DFT results

Task: estimate the DFT-r2SCAN result for Bi at the Cu Σ11 (113) symmetric tilt GB with [1-10] tilt axis (fcc) (one Cu atom replaced by solute per 0.85 nm² of GB, 1.2 Å from the boundary plane) (remark: this method missed its lab check).
Answer: segregation energy from a substitutional site in bulk Cu (negative if bound) -0.45 eV

Task: estimate the DFT-r2SCAN result for chlorine at the coincidence-lattice interface of copper (111) with the oxygen-terminated (0001) face of α-quartz SiO2 (solute substitution for Cu at a distance of 0.2 Å from the interface plane, one solute per 0.66 nm², 4:1 surface-cell coincidence, 0° rotation, strain on SiO2 2.8% and 2.8%) (remark: not checked against measurements; an idealized interface, with no sites tried inside the SiO2; the solute relaxes over 1 Å off that site).
Answer: segregation energy from a substitutional site in bulk Cu (negative if bound) -1.61 eV

Q: What does DFT-r2SCAN give for Pd at the coincidence interface of Cu(111) with β-Si3N4(0001) (substituting on the most open Cu site, one solute atom per 0.50 nm², matched at 9:1 surface cells, rotated by 0°, Si3N4 strained by -0.3% and -0.3%) (remark: not checked against measurements; an idealized interface, with no sites tried inside the Si3N4)?
A: The segregation energy from a substitutional site in bulk Cu (negative if bound) is -0.01 eV.

Q: What does DFT-r2SCAN give for Pd at the Cu(111)/TiN(111) coincidence interface with N-terminated TiN (substituting on the most open Cu site, one solute atom per 0.66 nm², matched at 4:3 surface cells, rotated by 30°, TiN strained by -2.4% and -2.4%) (remark: not checked against measurements; an idealized interface, with no sites tried inside the TiN)?
A: The segregation energy from a substitutional site in bulk Cu (negative if bound) is 0.01 eV.

Task: estimate the DFT-r2SCAN result for Ag at the coincidence interface of Cu(111) with N-terminated WC-type TaN(0001) (substituting for Cu 2.9 Å from the interface plane, one solute atom per 0.66 nm², matched at 4:3 surface cells, rotated by 30°, TaN strained by -0.6% and -0.6%) (remark: not checked against measurements; an idealized interface, with no sites tried inside the TaN).
Answer: segregation energy from a substitutional site in bulk Cu (negative if bound) 0.05 eV